Fe₇O₉F₃ (P1, No. 1) | r2SCAN+U | density 4.94 g/cm³
Ga₂ReO₆ (P4₂/mnm, No. 136) | a study of an altermagnet's splitting in HSE06 (with r2SCAN's k-mesh correction) | mean altermagnetic splitting in HSE06 0.067 eV